Computed values

According to r2SCAN+rVV10, LaYBiO2 (C2/m) has a ratio of the highest to the middle plasma frequency of 18.5. At the r2SCAN+rVV10 level, PdNb2S6 (C2/m) shows a ratio of the highest to the middle plasma frequency of 2.7. At the r2SCAN+rVV10 level, CsMo4S8 (P-1, #2) shows a ratio of the highest to the middle plasma frequency of 5.1.